## •N≡Ga2Al dangling bond with an added F, near the interface of Si₃N₄ on polar-face Al₀.₂₅Ga₀.₇₅N, interface 2 (Si₃N₄ on N-polar Al₀.₂₅Ga₀.₇₅N(0001̄)), 1.0 Å into the Al₀.₂₅Ga₀.₇₅N
DFT-HSE06 results
remark: one site in one model; the defect moves or rebonds away from this site; the site was built around H, so may be tight; a lower structure may be missing; the passivant doesn't stay bonded at the defect; its depth differs with its charge; not checked against measurements
binding energy (positive if bound) relative to interstitial F 6.0 Å into the Al0.25Ga0.75N (Fermi level at mid-gap of Al0.25Ga0.75N): 2.17 eV
binding energy (positive if bound) relative to interstitial F 6.0 Å into the Al0.25Ga0.75N (Fermi level at the CBM of Al0.25Ga0.75N): 2.17 eV